IrSi2 in Cmce
functional: hybrid DFT (HSE06)
calculated band gap: 0.00 eV

Hf4C3N in R-3m
functional: Eliashberg theory (on r2SCAN's linear response, with PBEsol's spin-orbit correction)
Sommerfeld coefficient γ (r2SCAN, SOC-corrected where applicable): 3.53 mJ/(mol K²)
anisotropic Eliashberg Tc (r2SCAN, with any spin-orbit correction): 0.0 K
electron-phonon coupling strength: 0.30
Tc from the isotropic Eliashberg equations using r2SCAN with any SOC correction applied: 0.0 K
product λ⟨ω²⟩ of EPC constant and mean square phonon frequency in r2SCAN, with any SOC correction: 814 meV²
electron-phonon-coupling-weighted log-average phonon energy: 36.5 meV